Simulation summary

Crystal; Space group; Functional; Heat of formation [eV atom⁻¹]
Hg2Sn4Se5Te; P3m1; PET-OMAD-S (machine-learned potential); -0.32
palladium nickel silicide PdNi2Si4; R-3m; PBEsol; -0.51
AsRhF6; R-3; HSE06; -1.87
magnesium aluminum manganese sulfide Mg2Al2MnS6; C2/m; r2SCAN; -1.34